Simulation summary

DFT-r2SCAN gives Se incorporated on the P sublattice (site 1 of 8) in rhombohedral Ga3Al3B2P8 (space group R3m, rhombohedral) (1 in 24) a substitution energy E_sub of 0.50 eV.

PBEsol+DMFT gives Au incorporated on the Cu sublattice in orthorhombic AgCuNiSn (space group Ama2, orthorhombic) (1 in 8) a largest screened d-shell local moment in the paramagnetic phase of 0.082 Bohr magnetons and a largest instantaneous d-shell magnetic moment of 0.947 Bohr magnetons.

DFT-r2SCAN gives triclinic AgMnInTe3 (space group P1, triclinic) a largest single-site spin moment (m_max) of 4.461 Bohr magnetons.

DFT (LDA) gives the (010) surface of Sc6ZnAl5 (space group Cmmm) (7.1 Å film) a computed band gap Eg of 0.00 eV.

DFT-PBEsol gives a film with its surfaces parallel to the (11-20) planes of MgCN2 (about 8 Å thick, with Ba for the outermost Mg) a valence band maximum below the vacuum level of 2.68 eV.

MACE-MPA-0 (machine-learned potential) predicts that trigonal Sn3PtTe8 (space group P-3m1, trigonal) has a ΔHf of -0.22 eV atom⁻¹.

PBEsol+U gives MgAgAs-type ErAuSn a DOS within ~0.2 eV of EF of 0.640 states/eV per atom, a Fermi-surface average of vF of 0.438 10⁵ m/s, a DOS spin polarization near EF of -89.99 % and a largest single-site spin moment (m_max) of 3.001 Bohr magnetons.

PET-OMat-S (machine-learned potential) gives monoclinic In4Al7GeAs10Sb2 (space group Cm, monoclinic) (far pair) a binding energy Eb of the defect pair (negative for attraction) of -0.011 eV.

DFT-PBEsol gives F incorporated on the B sublattice in cubic YB6 (space group Pm-3m, cubic) (1 in 24) a DOS within ~0.4 eV of EF of 0.135 states/eV per atom.

DFT-r2SCAN gives the (001) surface of monoclinic GeSi5 (space group P2/c, monoclinic) (12.3 Å film, hydrogen-capped) an EA of 3.79 eV.

BEEF-vdW gives orthorhombic Ti3Sn (space group Pmmn, orthorhombic) a DOS within ~0.4 eV of EF of 1.185 states/eV per atom.

HISS gives the (110) surface of tetragonal V3Cr2Ru (space group P4/mmm, tetragonal) (8.2 Å film) (remark: doubtful: it includes the strain energy of another functional's geometry) a surface energy σ of 3.60 J/m².